Calculated properties

crystal	space group	case	theory	result
NiPS	Pca21	neutral Vac_S, 24 atoms/cell	DFT-PBEsol	density of states within about 0.4 eV of the Fermi energy 0.519 states/eV per atom
V5TiSb2	P-4m2	neutral Sb_Ti, 32 atoms/cell	r²SCAN+SOC	density of states within about 0.4 eV of the Fermi energy 0.821 states/eV per atom
Ni5PtSe8	I-4m2	neutral Vac_Ni (6-fold site), 28 atoms/cell	DFT-PBEsol	density of states within about 0.4 eV of the Fermi energy 0.600 states/eV per atom
antiperovskite AlSm3C	-	neutral Vac_Al, 40 atoms/cell	hybrid DFT (HSE06)	density of states within about 0.4 eV of the Fermi energy 0.549 states/eV per atom; spin polarisation in the vicinity of the Fermi level 49.32 %; max. atomic spin moment m_s 5.051 μ_B